DFT results

crystal  symmetry  system  theory  remark  result
bare Pt(111) slab  -  reaction Ru(tmm)(CO)3 → Ru(tmm)(CO)2* + CO* (Ru(tmm)(CO)3 = tricarbonyl(trimethylenemethane)ruthenium), 1.07 nm² cell  RPBE//r²SCAN+rVV10  r2SCAN+rVV10 missed its lab check on barriers; its electronic state is in doubt  transition-state energy (relative to the separated reactants) -0.78 eV
clean, 2×1-reconstructed (001) face of silicon  -  band of the P-H stretch of PH2 bonded to Si (2 modes per cell) at the reacting site after the step PH3(g) → PH2* + H* (at the two atoms of one dimer (bare Si and bare Ge)), 2.4 nm² cell  PBEsol  not checked against measurements; the product may have lower forms  infrared intensity (per cell, field normal to the surface) 3.3 km/mol
beta-silicon carbide  -  Co atom occupying a Si lattice site (Co_{Si})  DD-RSH-CAM  -  distance from the Co atom to its nearest neighbour, C (charge -2) 2.05 Å; displacement of the Co atom from the lattice site (charge -2) 0.00 Å
decomposition of surface-bound C2H6 to 2 surface-bound CH3 fragments on the Ir(211) facet  -  -  harmonic transition-state theory on RPBE//rev-vdW-DF2  the reactant is unbound in this method, so this means little  log10 of the forward rate constant in s⁻¹ (200 °C) -4.4; log10 of the forward rate constant in s⁻¹ (300 °C) -1.5; log10 of the forward rate constant in s⁻¹ (400 °C) 0.6
solid Zn(C8H14NO)2 (C8H14NO has SMILES CCCN=C(C)C=C(C)[O-])  -  molecular crystal, space group C2, 2 formula units per primitive cell  rev-vdW-DF2  this method missed its lab check on differences between like compounds; this functional's sublimation energies depend on the pseudopotentials  static sublimation energy (no vibrations) 146.5 kJ/mol; sublimation enthalpy at 298 K (estimated as the static energy minus 2RT) 141.5 kJ/mol; energy to separate the crystal into unrelaxed molecules 154.0 kJ/mol; energy change of a free molecule on relaxing from its shape in the crystal -7.6 kJ/mol
cubic nickel monoaluminide  Pm-3m  Na diffusing by the vacancy mechanism, on Ni's site, paired with a vacancy of Ni  optB86b-vdW on r²SCAN geometries  not checked against measurements  solute-vacancy binding energy (positive if they attract) 0.10 eV
reaction Ni(tmeda)Cl2* + H* → Ni(tmeda)Cl* + HCl* on Ni/Si-terminated NiSi(111)  -  tmeda: tetramethylethylenediamine  harmonic transition-state theory on rev-vdW-DF2  this method missed its lab check on barriers; only an estimate, as no saddle converged; further bonds break past the saddle  log10 of the forward rate constant in s⁻¹ (200 °C, per site at unit coverages) 2.7; log10 of the forward rate constant in s⁻¹ (300 °C, per site at unit coverages) 4.5; log10 of the forward rate constant in s⁻¹ (400 °C, per site at unit coverages) 5.7; log10 of the backward rate constant in s⁻¹ (300 °C, per site at unit coverages) 2.2
oxygen vacancy (V_O) in amorphous indium gallium oxide with In:Ga = 1:1  -  180-atom sample no. 2  HSE06 (relaxed in HSE06)  a learned potential made the glass; not checked against measurements; the RPA puts such levels lower in energy; corrected for the glass's own relaxation  transition level below conduction band (+2/0, between each charge's most stable site) -0.15 eV
a-Al2O3 substrate with 7.2 OH per nm² after the Ru(DMBD)(CO)3 precursor has reacted to give surface-bound Ru(DMBD)(CO)2 and free CO  -  reaction Ru(dmbd)(CO)2* + H2 → Ru(dmbd)(CO)(H2)* + CO (with the co-reactant's H-H bond parted), 1.11 nm² cell, gas at 10 Pa  transition-state theory on r²SCAN+rVV10  not checked against measurements; one patch of a glass that a learned potential made; the slab has a lower form; with estimated vibrations  log10 of the prefactor of the reaction from the adsorbed state in s⁻¹ (250 °C) 10.2; log10 of the rate constant of the reaction from the adsorbed state in s⁻¹ (250 °C) -7.2
amorphous form of InGaZnO4  -  O atom (bonded to 3 In and 1 Ga; 2.95 Å from the defect) at an O vacancy (charge +2; the missing O was bonded to 2 In, 1 Ga and 1 Zn; nearest metals Ga at 2.2 Å, Zn at 2.4 Å, In at 2.4 Å, In at 3.0 Å and Zn at 3.4 Å)  LAK on r²SCAN geometries  such values missed their lab check; a learned potential made the glass  quadrupole coupling C_Q of ¹⁷O 2.56 MHz
gaseous GaCl2(PH3)  -  name: dichloro(phosphine)gallium  ωB97M-V//ωB97X-D3(BJ)  not checked against measurements  vertical ionization energy 8.00 eV; adiabatic ionization energy 6.72 eV; vertical electron affinity 1.68 eV; adiabatic electron affinity (the anion is in loosely held pieces) 2.83 eV; anion vertical detachment energy (the anion is in loosely held pieces) 3.68 eV
h-BN-like Ga0.75Sc0.25N with 4.17% Gd substitution on the cation sublattice, layers constrained to be planar  -  stress-free, one quasi-random Ga34Sc12Gd2N48 cell  r²SCAN+rVV10  -  effective coordination number of Ga 3.9; mean bond length of Ga 1.989 Å; effective coordination number of Sc 4.6; mean bond length of Sc 2.123 Å; effective coordination number of Gd 4.8; mean bond length of Gd 2.258 Å
germanium (space group Fd-3m) substitutionally doped with bismuth to 2.0×10²⁰ atoms/cm³ (0.463 atomic percent)  -  periodic array of neutral dopants, at the undoped r2SCAN lattice, no spin-orbit coupling, conduction band edge taken at L  TASK on r²SCAN geometries  not checked against measurements  band velocity relative to the undoped band's (corrected for the array's band folding, at the Fermi surface) 0.95; spectral weight kept by the unfolded band (at the Fermi surface) 90 %; share of the band on Bi (at the Fermi surface) 3.0 %; share of the band on the replaced atom before doping (at the Fermi surface) 0.5 %
an isolated pair of neutral N and As atoms  -  lowest electronic state found, classical scattering by the repulsive part of the potential, by centre-of-mass energy  scalar-relativistic LDA  not checked against measurements  momentum-transfer cross section (at 100 eV) 2.36 Å²; momentum-transfer cross section (at 300 eV) 1.35 Å²; momentum-transfer cross section (at 1000 eV) 0.625 Å²; momentum-transfer cross section (at 3000 eV) 0.274 Å²
tetragonal titanium trialuminide  I4/mmm  Ge diffusing by the vacancy mechanism, on Al's site, paired with a vacancy of Al, rich limits set by the pure elements or spontaneous vacancies, ignoring other compounds  r2SCAN  this method missed its lab check; an upper bound; diffusion in real samples may be far faster  activation energy of diffusion with equilibrium vacancies (Ti-rich) 2.93 eV; activation energy of diffusion with equilibrium vacancies (Al-rich) 3.51 eV
HfO2/SiO2/Si(110)  -  O atom (bonded to 1 Si at 1.63 Å and 2 Hf at 2.20 to 2.26 Å; 2.9 Å from the defect's centre; 0.4 Å into the amorphous SiO2 from the SiO2/HfO2 interface nearest the channel's lower face) at interstitial O (charge -2; 0.8 Å into the amorphous HfO2 from the SiO2/HfO2 interface nearest the channel's lower face) in a stack  PBEsol ΔSCF on HSE06 geometries  atoms' shifts narrowly missed their lab check; one small model of the interface; includes a wider rearrangement of the stack  core-level O 1s binding-energy shift (relative to the same atom without the defect) -0.88 eV; initial-state part of the O 1s shift (relative to the same atom without the defect) -0.92 eV; final-state (screening) part of the O 1s shift (relative to the same atom without the defect) 0.04 eV
amorphous In2O3  -  In atom (bonded to 5 O; to 6 O without the defect; 2.37 Å from the defect) at an O vacancy (charge 0; the missing O was bonded to 4 In; nearest metals In at 1.6 Å, In at 1.8 Å, In at 2.4 Å, In at 2.5 Å and In at 3.7 Å)  LAK on r²SCAN geometries  such values missed their lab check, which had only other elements; a learned potential made the glass  quadrupole coupling C_Q of ¹¹⁵In 241 MHz
the reactant complex of the gas-phase reaction Al(CH3CH(CH3)O)(CH3)2 + Si(NH2)(OSiH3)3 → Al(NHSi(OSiH3)3)(CH3)2 + CH3CH(CH3)OH  -  singlet; second reactant: a molecular model of an amino group on oxide; surface modeled: silicon oxynitride  PBE0-D3(BJ)//ωB97X-D3(BJ)  not checked against measurements  enthalpy at 298 K relative to the separated reactants -111.0 kJ/mol
adsorbed tin cluster of 4 atoms on clean GaN(10-10)  -  unreacted with the surface  rev-vdW-DF2  the same calculation in r2SCAN+rVV10 missed its lab check  energy of the heaped or upright form less the flat-lying form 1.46 eV
[Fe(C5HF6O2)(H2O)4]²⁺(aq)  -  octahedral, sextet, ligand bound by 2 carbonyl O; ligand, in any protonation state: hexafluoroacetylacetonate  ωB97M-V/SMD//B3LYP-D4 with no outer waters  -  HOMO energy -10.280 eV; LUMO energy (may be a diffuse state) -2.509 eV; continuum solvation energy -937.5 kJ/mol; dipole moment (about the center of mass) 26.78 D
N_O in amorphous In-Ga-Zn-O (In:Ga:Zn = 3:2:1)  -  charge 0, with N bonded to Ga at 1.86 Å, Zn at 1.87 Å, In at 2.16 Å  r2SCAN  a learned potential made the glass  Bader charge of that N -1.15 e
Si44N62H26 supercell representing amorphous SiN:H with 20 at% H  -  one NO molecule, at one cell's bottleneck, centred 1.28 Å from the nearest atom of the undisturbed glass, closest contact O to H 2.04 Å  r²SCAN+rVV10  not checked against measurements; the glass is a bond-switching model; the search can miss sites where the gas takes an electron or reacts; for the intact gas, which may also react with the glass; the gas reacts beyond the saddle  barrier to permeation (highest point of the easiest path through the glass, relative to the free gas) 2.57 eV; barrier to diffusion (highest point of the easiest path through the glass, relative to the lowest site) 3.03 eV; zero-point correction to the barrier to permeation 0.06 eV
the gas-phase dissociative ionization e⁻ + HfCpBr2 → HfBr2⁺ + Cp + 2 e⁻  -  -  PBE0-D3(BJ)//ωB97X-D3(BJ)  not checked against measurements  thermochemical threshold energy at 0 K 12.02 eV
pair of neutral He and Rb atoms in vacuum  -  lowest electronic state found, classical scattering by the repulsive part of the potential, by centre-of-mass energy  scalar-relativistic Hartree-Fock  not checked against measurements  momentum-transfer cross section (at 100 eV) 1.71 Å²; momentum-transfer cross section (at 300 eV) 0.798 Å²; momentum-transfer cross section (at 1000 eV) 0.289 Å²; momentum-transfer cross section (at 3000 eV) 0.0999 Å²
non-crystalline In–Ga–Zn oxide with [In]:[Ga]:[Zn] = 1:3:2  -  nearest metal to an H on metal at an O vacancy holding one H (charge -1; with two electrons trapped on metals)  r²SCAN ΔSCF  not checked against measurements; a learned potential made the glass; some sites may ionize in a larger cell; some sites aren't minima in HSE06; some sites include a lasting rearrangement of the glass; most sites are probably less stable than at charge +1  scatter (1σ) of the core-level Zn 2p binding-energy shift (over 6 sites where that is Zn) 0.23 eV
(0001) face of beta-Si3N4 carrying 6.0 NH2 and 6.0 NH groups per square nanometer  -  etch step (*N)ZrF3 + HF(g) → *NH + ZrF4(g) (HF breaking the last Zr-N back bond; once the site has reacted with 2 HF; Zr in place of the reacting Si atom; the site also has a dative bond to *NH2), 1.50 nm² cell  transition-state theory on RPBE//r²SCAN+rVV10  r2SCAN+rVV10 missed its lab check on barriers; a lower adsorbed state, with the proton already passed, may exist; the products lie above the transition state  log10 of the rate constant of crossing the barrier in s⁻¹ (from the adsorbed state, 25 °C) -3.0; log10 of the rate constant of crossing the barrier in s⁻¹ (from the adsorbed state, 250 °C) 3.7; log10 of the rate constant of crossing the barrier in s⁻¹ (from the adsorbed state, 600 °C) 7.2
hexagonal Ni3MgB2  P6_422  r2SCAN structure  LAK + Boltzmann transport with a constant mean free path  the same calculation in r2SCAN missed its lab check; so anisotropic that a polycrystal's value can lie far from the mean  apparent carrier density from the size of the mean Hall coefficient at 295 K 0.575 ×10²² cm⁻³; Hall mobility at 295 K per nm of mean free path 2.57 cm²/(V s)
(0001)-oriented wurtzite Al0.67Sc0.33N between short-circuited titanium-terminated TiN(111) electrodes  -  8 cation planes thick, ordered alloy with zigzag chains of the rarer cation, rock-salt TiN strained to fit the film, abrupt single-domain model, with 1 N added for each outermost cation at its top interface, polarized away from the top interface, planes counted from the interface that the polarization points away from  r²SCAN+rVV10  not checked against measurements; the electrode is strained by up to 5.6%; an electrode reconstructed  out-of-plane polar cation-anion offset in cation plane 7 0.48 Å; out-of-plane polar cation-anion offset in cation plane 8 0.52 Å
polar orthorhombic ZrO2 (space group 29) with cation-site Ba at 3.12% and compensating O vacancies on 1.56% of the O sublattice  -  stress-free, one quasi-random Zr31BaO63 cell  LDA  not checked against measurements  mean optical permittivity 5.47
adlayer of dmap on Al-terminated θ-CuAl2(001)  -  1.83 nm² cell, dmap: 1-dimethylamino-2-propoxide  rev-vdW-DF2  lies above a mixture of thinner and denser layers in rev-vdW-DF2  work function (3.3 per nm²) 2.36 eV; mean Bader charge per adsorbate (3.3 per nm²) -0.98 e
α-cristobalite SiO2(101) with 4.9 single silanols per nm²  -  O atom (in a molecule with no bond to the surface; bonded to H and C; accepting an H bond from O, donating an H bond to O) of intact adsorbed hexafluoroacetylacetone (enol), coverage 0.61 per nm²  PBEsol ΔSCF on r²SCAN+rVV10 geometries  its lab check passed, but had no case like this  core-level O 1s binding energy (from the vacuum level of the adsorbate-free surface, calibrated to one measured line) 540.43 eV; core-level O 1s binding-energy shift (relative to the substrate's own line) 2.49 eV
6R-CaSi2  R-3m  (10-11) top surface, current in that plane and perpendicular to [-12-10], single crystal with fully diffuse surfaces  r²SCAN + a Boltzmann size-effect model  not checked against measurements; its bulk resistivity comes from a calculation that missed its lab check  square-wire resistivity at 295 K (5 nm wide) 97.8 μΩ cm; square-wire resistivity at 295 K (10 nm wide) 63.6 μΩ cm; square-wire resistivity at 295 K (20 nm wide) 45.6 μΩ cm